{"compound": "SnGaV4", "space_group": "P4/mmm, #123", "method": "DFT (r2SCAN)", "interband ε_2 averaged over 800–2500 nm": 15}
{"compound": "GaIrSr", "space_group": "C2/m, #12", "method": "DFT (r2SCAN)", "interband ε_2 averaged over 800–2500 nm": 21}
{"compound": "AuLuSi", "space_group": "P-6m2, #187", "method": "DFT (r2SCAN)", "interband ε_2 averaged over 800–2500 nm": 22}
{"compound": "BaRh3Si6", "space_group": "Cmcm", "method": "DFT (r2SCAN)", "interband ε_2 averaged over 800–2500 nm": 20}
{"compound": "AuRhSr2Ba6", "space_group": "Fm-3m, #225", "method": "DFT (r2SCAN)", "interband ε_2 averaged over 800–2500 nm": 25}
{"compound": "SnCu2Pd8", "space_group": "C2/m, #12", "method": "DFT (r2SCAN)", "interband ε_2 averaged over 800–2500 nm": 48}
{"compound": "GaIn2Ba2", "space_group": "C2/m, #12", "method": "DFT (r2SCAN)", "interband ε_2 averaged over 800–2500 nm": 22}
{"compound": "Pt4Rh3Ru", "space_group": "C2/m, #12", "method": "DFT (r2SCAN)", "interband ε_2 averaged over 800–2500 nm": 86}